Calculated properties

Compound & Case & Method & Remark & Result \\
\hline
Si–N bond scission by N(CH3)4⁺/OH⁻ in water for the Si(OH)3-NHSi(OH)3 cluster model of silicon nitride & explicit solvation by 3 extra waters, 1 molar etchant in preassociated form, associative channel & ωB97M-V/SMD//B3LYP-D4 & this method missed its lab check; ωB97M-V's Si-N barriers are far below those from measured etch rates & gas-phase electronic contribution to the activation free energy at 25 °C 35.9 kJ/mol; contribution of implicit solvation to the free energy of activation at 25 °C 14.1 kJ/mol; ZPE part of the Gibbs barrier (25 °C) -2.9 kJ/mol; thermal enthalpy component of the free energy barrier at 25 °C -6.6 kJ/mol; -TΔS term in the Gibbs free energy barrier at 25 °C 14.9 kJ/mol \\
Mo(CO)6 + O → Mo(CO)5 + CO2 reaction with all species adsorbed on Mo(111) & - & harmonic transition-state theory on r²SCAN+rVV10//rev-vdW-DF2 & the same calculation in rev-vdW-DF2 missed its lab check on barriers; a lower minimum lies just before the saddle & log10 of the forward rate coefficient in s⁻¹ per surface site at 200 °C, for unit coverages of the reactants -0.5 \\
Ga-Zn-O in the amorphous phase (Ga:Zn at. ratio 1:5) & Zn atom (with a share of the trapped electrons; neighbours O at 2.02, 2.05 and 2.19 Å; nearest metal Zn at 2.45 Å; 3.25 Å from the defect) at an O vacancy holding one H (charge -1; as H on metal; the missing O was bonded to 2 Ga and 1 Zn; nearest metals Ga at 1.6 Å, Zn at 2.0 Å, Ga at 2.9 Å, Zn at 3.0 Å and Zn at 3.3 Å) & HSE06 on r²SCAN geometries & such values missed their lab check; a learned potential made the glass; metals trap two of the electrons, and in HSE06 such forms are almost never as stable as charge +1 & ⁶⁷Zn NMR quadrupolar coupling parameter C_Q 21.2 MHz; electric-field-gradient (EFG) asymmetry η 0.84 \\
amorphous SiO$_2$ with OSiMe3 and OH coverages of 2.1 and 2.1 nm⁻² respectively & one impact of a neutral 25 eV Ar atom, incident at 0° to the surface normal, trajectory 1.65 Å from H (height 1.5 Å above the top) and 0.92 Å from O (depth 1.2 Å below the top), 0 K slab & r²SCAN molecular dynamics & not checked against measurements; one trajectory, not a mean; a learned potential made the glass & relaxed depth of the Ar that stays below the host's highest atom, negative above it 2.1 Å; distance from the Ar that stays to the nearest H atom (after relaxing) 2.56 Å; post-relaxation number of broken bonds between the remaining slab atoms 1; new-bond count of the slab between retained atoms, after relaxing 1 \\
amorphous ZrO2 on amorphous SiO2 & Zr atom (bonded to 5 O at 1.94 to 2.24 Å and 1 Si at 2.88 Å; 2.0 Å from the defect's centre; 1.3 Å into the amorphous ZrO2 from the interface) at an O vacancy (charge 0; 0.3 Å into the amorphous ZrO2 from the interface) in a stack & HSE06 ΔSCF & atoms' shifts narrowly missed their lab check; one small model of the interface & E$_B$ − ⟨E$_B$⟩ for Zr 3d (average taken inside the amorphous ZrO$_2$ without the defect) -0.51 eV \\
V_N near the SiO$_2$/Al$_{0.25}$Ga$_{0.75}$N interface on the polar faces of Al$_{0.25}$Ga$_{0.75}$N & 0.7 Å into the Al0.25Ga0.75N from interface 2, the N face, (000-1), of Al0.25Ga0.75N against SiO2, total charge +2, reaction: H in the N vacancy → the vacancy + H on a nearby anion & HSE06 hybrid DFT & one path at one site in one model; may include a change elsewhere in the stack; not checked against measurements & energy barrier from the initial state to the transition state 1.53 eV \\
V_O–H complex near the a-HfO$_2$/a-SiO$_2$ interface & in the amorphous SiO$_2$, 5.5 Å away from interface 1 & HSE06 hybrid DFT & one site in one model; this method missed its lab check & one third of the trace of the 29Si hyperfine tensor A, atom with the most spin, charge state 0 -1017.5 MHz \\
Si-H bond oxidation by HO$_2$⁻ in water (Si cluster model Si(SiH$_3$)$_3$-H) & 6 additional explicit water molecules, 1 M etchant, single-step oxidation & ωB97M-V/SMD//B3LYP-D4 & this method missed its lab check; probably too high, as this functional overestimates saddles with a long O-O bond & electronic energy of the transition state relative to the separated reactants (Si-O forms, H-O forms, Si-H breaks and O-O breaks) 45.8 kJ/mol \\